r²SCAN+rVV10 gives the thallium barium bismuth sulfide TlBa2BiS4 (No. 65) a mean electron effective mass of 0.25 electron masses.
DFT (r2SCAN) predicts that the sodium lanthanum palladium oxide NaLaPdO3 (No. 12) has a mean electron effective mass of 0.50 electron masses.
r²SCAN+rVV10 predicts that the silver iron gallium telluride Ag2FeGaTe4 (No. 115) has a mean electron effective mass of 1.27 electron masses.
DFT (r2SCAN) gives LiPSe2 (Cc) a mean electron effective mass of 0.44 electron masses.
r²SCAN+rVV10 gives intermetallic CsMnBi (No. 129) a mean electron effective mass of 0.44 electron masses.
DFT (r2SCAN) gives the lithium calcium tantalum oxide Li2CaTa2O7 (No. 139) a mean electron effective mass of 0.46 electron masses.
DFT (r2SCAN) predicts that beta-SrCN2 (R-3m) has a mean electron effective mass of 0.59 electron masses.
DFT (r2SCAN) gives Ag2BrCl (No. 99) a mean electron effective mass of 0.26 electron masses.
DFT (r2SCAN) gives Pb2GaNbO6 (R3) a mean electron effective mass of 0.81 electron masses.
DFT (r2SCAN) predicts that K3SbS3 (potassium thioantimonite) (No. 160) has a mean electron effective mass of 1.09 electron masses.
DFT (r2SCAN) predicts that the lutetium copper mercury selenide Lu2Cu2HgSe5 (No. 160) has a mean electron effective mass of 0.18 electron masses.
DFT (r2SCAN) gives SrGa2O4 (strontium gallate) (No. 62) a mean electron effective mass of 0.31 electron masses.
DFT (r2SCAN) predicts that CaYAlO4 (Cmcm) has a mean electron effective mass of 0.56 electron masses.
r²SCAN+rVV10 gives As4CuInSi2 (No. 82) a mean electron effective mass of 0.19 electron masses.
r²SCAN+rVV10 predicts that Cl2SeSn2 (No. 164) has a mean electron effective mass of 0.38 electron masses.
r²SCAN+rVV10 gives In3AsTe2I2 (P3m1) a mean electron effective mass of 0.13 electron masses.
DFT (r2SCAN) predicts that the actinium magnesium tin oxide Ac2MgSnO6 (No. 148) has a mean electron effective mass of 0.41 electron masses.
r²SCAN+rVV10 gives CaIn2Te4 (I-42m) a mean electron effective mass of 0.18 electron masses.
DFT (r2SCAN) predicts that Li4GeO4 (lithium orthogermanate) (No. 63) has a mean electron effective mass of 0.59 electron masses.
r²SCAN+rVV10 predicts that As4Ge2MgZn (No. 82) has a mean electron effective mass of 0.09 electron masses.
DFT (r2SCAN) gives the lutetium indium gallium oxide LuInGa2O6 (No. 2) a mean electron effective mass of 0.31 electron masses.
DFT (r2SCAN) gives the zinc gallium tin phosphide ZnGaSnP3 (No. 8) a mean electron effective mass of 0.24 electron masses.
r²SCAN+D4 predicts that BrNbSe (No. 160) has a mean electron effective mass of 0.78 electron masses.
DFT (r2SCAN) gives matlockite-type bismuth oxyiodide a mean electron effective mass of 0.32 electron masses.